Simulation summary

Formula & Symmetry & System & Theory & Remark & Result \\
\hline
Sr$_2$Pt$_3$Ga$_4$Sn & P$\bar{4}$m2 & substitutional Ca on the Sr site, on 1 of 8 sublattice sites & HSE06 hybrid DFT & - & substitution energy 0.03 eV \\
Rh$_3$NiAl$_6$ & P3m1 & - & AM05 & - & density of states within about 0.4 eV of the Fermi level 0.471 states/eV per atom \\
Fe6Co & I4/mmm & - & r2SCAN meta-GGA & - & density of states within about 0.2 eV of the Fermi level 0.558 states/eV per atom; spin polarisation near the Fermi level -56.10 %; largest spin moment on one atom 2.901 μB \\
UAsSb & P4/nmm & neutral Sb-on-As antisite, 24-atom cell & SOGGA11 & doubtful & net spin moment of the cell 0.126 μB \\
(110) Rb$_2$Pt$_3$S$_4$ surface & Fmmm & film 11.0 angstroms in thickness & r2SCAN meta-GGA & - & work function 4.15 eV \\
ordered Mg$_{0.5}$Zn$_{0.5}$S & Pnma & - & r²SCAN+D3(BJ) & - & energy of formation -1.30 eV per atom \\
Sn3Si5 & I-42m & - & r2SCAN meta-GGA & - & lattice constant a 5.868 Å; lattice constant c 11.72 Å \\
(001) YNbSi surface & I4/mmm & film 15.5 angstroms in thickness & PET-MAD-S 1.6 (machine-learned potential) & - & surface energy 0.87 J/m² \\
Fe$_2$CoAl$_4$ & I4/mmm & substitutional Sn on the Al site, on 1 of 16 sublattice sites & DFT (PBEsol) & - & substitution energy 0.85 eV \\
TiNbWRu & Pmmm & neutral antisite Ru on the W sublattice, supercell of 32 atoms & r2SCAN meta-GGA & - & mean outward shift of the defect site's first shell of neighbours -0.015 Å; largest shift of a host atom 0.028 Å \\
V$_2$Co$_2$Zn & P4/mbm & - & MACE-MPA-0 (machine-learned potential) & - & elastic constant C44 57.13 GPa; Poisson's ratio (Hill average) 0.341; longitudinal speed of sound in a polycrystal 5.630 km/s; transverse speed of sound in a polycrystal 2.765 km/s; elastic Debye temperature 400.3 K \\
ordered W$_{0.8}$Mo$_{0.2}$C & P$\bar{6}$m2 & - & HSE06 hybrid DFT & - & density of states within about 0.4 eV of the Fermi level 0.116 states/eV per atom \\
MgCd3Te4 & Cm & (010) surface, 11.5 Å film & HSE06 hybrid DFT & - & calculated band gap 2.50 eV \\
Sn2GeSi & Pm & - & DFT (PBEsol) & - & density of states within about 0.4 eV of the Fermi level 0.098 states/eV per atom \\
SnGe3 & I-42d & - & r2SCAN meta-GGA & - & volume 25.7 Å³ per atom \\
HfTa$_2$Nb$_5$N$_8$ & P1 & neutral missing N atom (site 2 of 8), supercell of 32 atoms & r2SCAN meta-GGA & - & mean outward shift of the defect site's first shell of neighbours -0.006 Å; largest shift of a host atom 0.042 Å \\